r2SCAN predicts that substitutional chromium on the indium site (CrIn) (6-fold site) in In$_3$Pt$_2$ (P-3m1, no. 164) (on 1 of 18 sublattice sites) (remark: doubtful: it includes the strain energy of another functional's geometry) has a substitutional energy of 0.66 eV.
PBEsol+U predicts that GaFeCaO$_4$ (Cmcm, no. 63) has a theoretical widest band gap in the vicinity of the Fermi level of 2.391 eV and a theoretical highest occupied to lowest unoccupied eigenvalue gap of 2.391 eV.
r²SCAN+SOC predicts that the neutral lanthanum self-interstitial (La$_{i}$) in PdLa$_2$As$_2$ (P6$_3$/mmc, no. 194) (30-atom cell, chemical potentials of the pure elements) (remark: doubtful: it includes the strain energy of another functional's geometry) has an E$_{form}$ of 2.13 eV.
PBEsol predicts that substitutional tantalum on the niobium site (TaNb) (site 2 of 2) in Nb$_2$HfSi$_2$C$_5$ (Cm, no. 8) (on 1 of 6 sublattice sites) has an average DOS within approximately ±0.4 eV of the Fermi level of 0.334 states/eV per atom.
LDA predicts that K$_6$O$_2$Se (P-31m, no. 162) has an average electron effective mass of 0.34 m_0.
r2SCAN predicts that a neutral gold-on-aluminum antisite (AuAl) (site 1 of 4) in Al$_8$Au$_4$CaSi (P4mm, no. 99) (28-atom cell, chemical potentials of the pure elements) has an E$_{form}$ of -0.09 eV.
EAM (force field) gives Cu$_2$AuPd$_2$ (C2/m, no. 12) a lowest zone-center optical phonon frequency (negative if imaginary) of 99.69 cm⁻¹.
PBEsol predicts that Ga$_2$HgSe$_2$ (C2/m, no. 12) has a K$_0$ of 21 GPa.
HSE06+D3(BJ) gives substitutional nitrogen on the sulfur site (NS) (site 2 of 6) in W$_3$NbS$_6$Te$_2$ (P3m1, no. 156) (on 1 of 18 sublattice sites) an average DOS within approximately ±0.4 eV of the Fermi level of 0.282 states/eV per atom.
r2SCAN predicts that the (010) surface of SrCaZnAs2 (Cmc21) (8.2 Å film) has an ionisation energy of 2.59 eV.
HSE06 gives ordered Zr$_{0.5}$Ti$_{2.5}$GaC (Amm2, no. 38) a heat of formation of -0.77 eV per atom.
PET-OMat-S (machine-learned potential) gives AlCuZr (P-62m, no. 189) a mean atomic volume of 16.7 Å3/atom.